Compound & Space group & System & Method & Result & experiment \\
\hline
alpha-anhydrous magnesium sulfate & - & -0.5% biaxial strain in the (001) plane & r2SCAN & directional harmonic mean hole mass ⟨1/m_h*⟩⁻¹ 2.085 m_e; strain energy per atom 0.507 meV/atom; ⟨σ_∥⟩ (tension positive) -1.083 GPa & - \\
K3GaSe3 & P21/c & - & MACE-MPA-0+D3(BJ) (machine-learned potential) & atomic volume 30.1 Å^3/atom & - \\
NbPBr & P-6m2 & - & PBE+D3(BJ) & mean density of states in a window of roughly ±0.4 eV centred on E_F 0.684 states/eV per atom & - \\
MoVTi₂N₄ & Cm & +3.6% biaxial strain in the (010) plane & PBE & atomic volume 10.1 Å^3/atom & - \\
Ti₃Zr₃C₂N₄ & Cm & - & PET-MAD-S 1.6 (machine-learned potential) & atomic volume 11.1 Å^3/atom & - \\
MoWSSe₃ & Cm & - & LDA & atomic volume 18.8 Å^3/atom & - \\
RhRu₃ & Pm-3m & +2% biaxial strain in the (110) plane & PET-MAD-S 1.6 (machine-learned potential) & strain energy per atom 18.31 meV/atom; ⟨σ_∥⟩ (tension positive) 10.49 GPa & - \\
4H-carborundum & P6₃mc & +1% biaxial strain in the (11-20) plane & GW (G0W0 from PBEsol) & computed minimum vertical band gap 4.177 eV & unstrained SiC (3C, F-43m): smallest direct gap = 6.0 eV (298 K) \\
super-tetragonal bismuth iron oxide & - & +3% biaxial strain in the (001) plane & rev-vdW-DF2 & lattice strain perpendicular to the (001) planes -4.413 % & - \\
Ge₂SiN₄ & Pm & +2% uniaxial strain along [010], other dimensions held & LDA & uniaxial stress (tension positive) 8.808 GPa & - \\
AlGaO₃ & R3m & - & rSCAN & average electron effective mass 0.36 m_e & - \\
HfCaO₂Se & Amm2 & at 10 GPa & PBE0@PBE & computed minimum vertical band gap 4.582 eV & - \\